Calculated properties

| formula | symmetry | system | method | result |
|---|---|---|---|---|
| Nb3AlC2N2 | P3m1 | neutral N vacancy (next to 3 Al and 1 Nb), supercell of 32 atoms | vdW-DF-cx | density of states within about 0.4 eV of the Fermi level 0.501 states/eV per atom |
| A15 Ta3Si | Pm-3n | - | DFT-PBEsol | density of states within about 0.4 eV of the Fermi level 0.929 states/eV per atom; shear modulus (Hill average) 87.87 GPa; Young's modulus (Hill average) 231.5 GPa; elastic constant C11 378.6 GPa; elastic constant C12 127.8 GPa; elastic constant C44 69.02 GPa |